First-principles data

Ti3AlC2 in P63/mmc (+3% uniaxial strain along [0001]) was studied in WC, where its electronic density of states near the Fermi level (within about 0.4 eV) equals 0.347 states/eV per atom, its E$_{strain}$ equals 9.733 meV atom⁻¹ and its uniaxial stress (+ tensile, − compressive) equals 8.106 GPa.